DFT results

Q: What does r2SCAN+rVV10 give for monoclinic (P21/c) ZrO2 with Al on 12.5% of the cation sites and compensating vacancies on 3.12% of the O sites (clamped to the polar phase's (001) plane at 0% biaxial strain, in its own lowest orientation, one quasi-random Zr28Al4O62 cell)?
A: The mass per unit volume is 5.549 g/cm^3 and the effective phonon frequency of the polar modes is 344 cm⁻¹.

Q: What does PBEsol give for randomly placed In atoms on Ir sites in Ir [Fm-3m] (12.0 per 100 lattice sites)?
A: The mass per unit volume is 20.7 g/cm^3 and the volume change relative to the perfect crystal with the same number of lattice sites (uncertainty at least 0.5 percentage points) is 4.2 %.